tetragonal LaCoSi3 in I4mm by DFT (r2SCAN) -> bulk resistivity at room temperature 28.0 μΩ cm
rhombohedral Sn5Te6 in R-3m by PBEsol + spin-orbit coupling -> bulk resistivity at room temperature 77.0 μΩ cm